Task: estimate the PBEsol result for randomly placed I atoms on Rh sites in Rh (space group Fm-3m) (5.8 per 100 lattice sites).
Answer: density 12.4 g/cm³ and volume change from the perfect crystal with as many sites (uncertain by 0.5 points or more) 3.5 %

Task: estimate the r2SCAN+rVV10//rev-vdW-DF2 result for the reaction 2 MoOCl4(g) + Si2H6(g) → MoSi2(s) + MoO2Cl2(g) + 3 Cl2(g) + 3 H2(g) (remark: this method missed its lab check, putting depositions too far uphill).
Answer: electronic reaction energy 4.86 eV, reaction free energy with each gas at 1 bar (200 °C) 2.54 eV, reaction free energy with each gas at 1 bar (300 °C) 2.10 eV and reaction free energy with each gas at 1 bar (400 °C) 1.66 eV

Task: estimate the r2SCAN with half a core hole result for an O atom (neighbours Ga at 1.86 Å (which has 4 O), Zn at 1.96 Å (5 O), In at 2.22 Å (6 O), In at 2.30 Å (5 O); 1.55 Å from the defect) at an O vacancy (charge +2; the missing O was bonded to 3 In and 1 Zn; nearest metals In at 1.8 Å, Zn at 2.2 Å, In at 2.4 Å, In at 2.6 Å and Zn at 3.3 Å) in amorphous InGaZnO4 (cooled at 270 K/ps) (remark: such values missed their lab check; a learned potential made the glass; includes a lasting rearrangement of the glass).
Answer: shift of the onset of the O K-edge absorption (relative to the same atom without the defect) 0.32 eV and shift of the centroid of the O K-edge absorption (relative to the same atom without the defect) 0.10 eV

Q: What does r2SCAN give for a titanium–vacancy defect pair (Ti_Hf–Va_O) in monoclinic hafnium dioxide (space group P2_1/c, No. 14) (ground-state configuration in each charge state) (remark: the supercell may bias an open shell's anisotropy; not checked against measurements)?
A: The lowest principal value of the elastic dipole (positive if it expands the crystal) (charge +1, Fermi level at the valence band top) is -10.1 eV, the middle principal value of the elastic dipole (positive if it expands the crystal) (charge +1, Fermi level at the valence band top) is -3.9 eV and the highest principal value of the elastic dipole (positive if it expands the crystal) (charge +1, Fermi level at the valence band top) is -2.2 eV.

Task: estimate the HSE06-D3(BJ)//r2SCAN+rVV10 result for the reaction O-AlMe2* + H2O → O-AlMe(OH)* + CH4 (co-reactant's ligand exchange; following O-H* + AlMe3 → O-AlMe2* + CH4; the grafted Al is bonded to one O and one OH of the surface) on non-crystalline Ta2O5 bearing 4.7 surface OH groups per nm² (simulation box cross-sectional area: 1.27 nm2) (remark: r2SCAN+rVV10 missed its lab check on barriers; a lower path may exist; one patch of a glass that a learned potential made).
Answer: activation barrier (from the adsorbed state) 1.10 eV, transition-state energy (relative to the separated reactants) 0.24 eV and reverse barrier (from an intermediate) 1.79 eV

Task: estimate the RPBE//rev-vdW-DF2 result for HN(CH3)2 adsorbed on the NiSi (010) facet terminated by nickel and silicon (b axis shortest, c axis longest) (remark: the same calculation in rev-vdW-DF2 missed its lab check on binding energies).
Answer: harmonic free energy of adsorption at 10 Pa (200 °C) 0.78 eV, harmonic free energy of adsorption at 10 Pa (300 °C) 1.04 eV and harmonic free energy of adsorption at 10 Pa (400 °C) 1.30 eV

Task: estimate the rev-vdW-DF2 result for the band of the symmetric N-C stretch of CH3 bonded to N (one mode per cell) at the reacting site after the step SiMe3(NMe2) → SiMe3* + NMe2* on W(110) with no preadsorbed species (computational cell 1.1 nm² in area) (remark: such values missed their lab check in r2SCAN+rVV10; the product may have lower forms).
Answer: harmonic wavenumber 891 cm-1

Task: estimate the finite-field PBEsol result for those unreacted P-H bonds that were held in place (3 per cell) around the step Zn(CH3)2(g) + H* → ZnCH3* + CH4(g) (at a surface P atom; with one H on each dimer) on In0.5Ga0.5P(001)(2×2)-H (computational cell 1.3 nm² in area) (remark: not checked against measurements; the product may have lower forms; each bond is taken as a local mode).
Answer: summed infrared intensity of their stretches (after the step, field normal to the surface) 5 km/mol